Computed values

1. AlMo5PtTi (Pmm2), neutral antisite Ti on the Al sublattice, 32 atoms/cell: r2SCAN mean radial displacement of the defect's first coordination shell (positive outward) 0.016 Å, largest atomic shift in the host crystal 0.040 Å
2. MgZr2Pt2 (P4/mbm), neutral Pt vacancy, 30-atom cell: r2SCAN mean radial displacement of the defect's first coordination shell (positive outward) -0.048 Å, largest atomic shift in the host crystal 0.156 Å
3. AsGa6P3Sb2 (P3m1), neutral Ga vacancy (site 4 of 6), 36 atoms/cell: r2SCAN mean radial displacement of the defect's first coordination shell (positive outward) 0.006 Å, largest atomic shift in the host crystal 0.197 Å
4. Al2As5Ga4P (Pm), neutral As vacancy (site 5 of 5), 24 atoms/cell: r2SCAN mean radial displacement of the defect's first coordination shell (positive outward) -0.250 Å, largest atomic shift in the host crystal 0.512 Å
5. CdRbTbTe3 (Cmcm), neutral Te vacancy (4-fold site), 36 atoms/cell: PBEsol (remark: not the ground state) mean radial displacement of the defect's first coordination shell (positive outward) -0.274 Å, largest atomic shift in the host crystal 0.757 Å
6. SbSc5Sn2 (I4/mcm), neutral antisite Sb on the Sc sublattice (14-fold site), 32 atoms/cell: r2SCAN mean radial displacement of the defect's first coordination shell (positive outward) 0.008 Å, largest atomic shift in the host crystal 0.275 Å
7. ordered Ge2.5Si2.5C (P1), neutral C vacancy (next to 1 Ge and 3 Si), 24 atoms/cell: r2SCAN (remark: doubtful: a label or description may not fit the structure that was computed) mean radial displacement of the defect's first coordination shell (positive outward) -0.257 Å
8. Co2CrFe (I-4m2), neutral Co vacancy (site 2 of 2), 32 atoms/cell: PBEsol (remark: doubtful) mean radial displacement of the defect's first coordination shell (positive outward) -0.031 Å, largest atomic shift in the host crystal 0.057 Å
9. TaPd2Cu (I4/mmm), neutral Cu-on-Pd antisite, 32-atom cell: r2SCAN mean radial displacement of the defect's first coordination shell (positive outward) -0.027 Å, largest atomic shift in the host crystal 0.056 Å
10. TaCrGaC (P-6m2), neutral Ga-on-Cr antisite, 32-atom cell: r2SCAN mean radial displacement of the defect's first coordination shell (positive outward) 0.061 Å, largest atomic shift in the host crystal 0.087 Å
11. N4Sc3Zr (Pm-3m), neutral Sc vacancy, 32 atoms/cell: r2SCAN mean radial displacement of the defect's first coordination shell (positive outward) 0.113 Å, largest atomic shift in the host crystal 0.135 Å
12. MoRhZr2 (Fm-3m), neutral antisite Mo on the Rh sublattice, 32 atoms/cell: r2SCAN mean radial displacement of the defect's first coordination shell (positive outward) 0.025 Å, largest atomic shift in the host crystal 0.025 Å
13. Ag3F12Sb (P-1), neutral F vacancy (site 6 of 6), 32 atoms/cell: PBEsol mean radial displacement of the defect's first coordination shell (positive outward) 0.307 Å, largest atomic shift in the host crystal 1.414 Å
14. OTi12Zr6 (R-3m), neutral Zr vacancy, 38 atoms/cell: r2SCAN mean radial displacement of the defect's first coordination shell (positive outward) -0.042 Å, largest atomic shift in the host crystal 0.167 Å
15. La2AuZn4Al3 (P-4m2), neutral Au-on-Zn antisite (site 1 of 3), 30-atom cell: r2SCAN mean radial displacement of the defect's first coordination shell (positive outward) -0.004 Å, largest atomic shift in the host crystal 0.073 Å
16. ordered InP0.5Sb0.5 (P1), neutral antisite P on the Sb sublattice (site 2 of 2), 36 atoms/cell: r2SCAN mean radial displacement of the defect's first coordination shell (positive outward) -0.202 Å, largest atomic shift in the host crystal 0.204 Å